Calculated properties

| formula | symmetry | system | theory | result |
|---|---|---|---|---|
| BaNi3Li2 intermetallic | P6/mmm, #191 | on the lattice of BaNi3Zn2 | r2SCAN meta-GGA | ρλ figure of merit for basal-plane transport 17.95 10⁻¹⁶ Ω m²; ρ × λ parallel to the c axis 47.15 10⁻¹⁶ Ω m² |
| SrHfNb2O8 (strontium hafnium niobium oxide) | C2/m, #12 | - | HSE12s+SOC | Debye temperature from elastic constants 324.8 K |